Compound; Case; Method; Remark; Result
mono-Br-terminated Si(100)-(2×1) (one Br bonded to each dimer atom); "etch step Br2(g) → Br (held as an anion, near the surface but with no covalent bond to it) + Br (on its neighbour Si and the site's own Si), with the surface's Si-Si (the named bond) parted (the first reaction of Br2 near the Si-Si back bond of (*Si)2SiBr2; once the site has reacted with 1 Br2), 1.18 nm² cell"; transition-state theory on RPBE//r2SCAN+rVV10; "r2SCAN+rVV10 missed its lab check on barriers; another bond may react more easily; includes the strain of a crowded layer; one ligand starts as a bridge to another atom"; "log10 of the rate per vacant site in s⁻¹ for barrier crossing from the gas phase, 1 Torr and 25 °C -36.8; log10 of the rate per vacant site in s⁻¹ for barrier crossing from the gas phase, 1 Torr and 250 °C -20.2; log10 of the rate per vacant site in s⁻¹ for barrier crossing from the gas phase, 1 Torr and 600 °C -11.2"
(101)-oriented SiO2 in the alpha-cristobalite phase with 4.9 surface F atoms per nm²; etch step (*O)3SiF + ClF3(g) → (*O)2SiF2 + *OClF2 (ClF3 breaking the Si-O back bond), 1.63 nm² cell; transition-state theory on r2SCAN+rVV10; "this method missed its lab check on barriers; a lower path may exist"; "base-10 logarithm of the reaction rate in s⁻¹ per unoccupied site, starting from the gaseous reactant at 1 Torr and 25 °C -7.3; base-10 logarithm of the reaction rate in s⁻¹ per unoccupied site, starting from the gaseous reactant at 1 Torr and 250 °C -3.9; base-10 logarithm of the reaction rate in s⁻¹ per unoccupied site, starting from the gaseous reactant at 1 Torr and 600 °C -1.9; log10 k (k in s⁻¹, reaction from the adsorbed state, 25 °C) -1.8; log10 k (k in s⁻¹, reaction from the adsorbed state, 250 °C) 3.8; log10 k (k in s⁻¹, reaction from the adsorbed state, 600 °C) 6.7"